Simulation summary

Crystal	Symmetry	System	Method	Result	measured
Li6BeO4	Fd-3m, No. 227	temperature: 300, bands: hse06, carriers: holes, doping: 19	AMSET (r2SCAN's bands fitted to HSE06's, with spin-orbit coupling)	rate at which polar phonons scatter holes in the pure crystal at 300 K 27.2 per ps; Seebeck coefficient with 10¹⁹ holes per cm³ at 300 K by AMSET 579 μV/K	-
Sn2SICl	Pnma, No. 62	-	r²SCAN	volume 33 Å³ per atom	-
RbAgCrO4	P3m1	-	r2SCAN+rVV10	formation energy -1.7 eV per atom	-
RbBe2F5	C2, No. 5	-	r2SCAN, of the electrons alone, at long wavelengths	refractive index 1.357; birefringence 0.007	RbBe2F5 (phase not stated): refractive index 1.332 (mean index)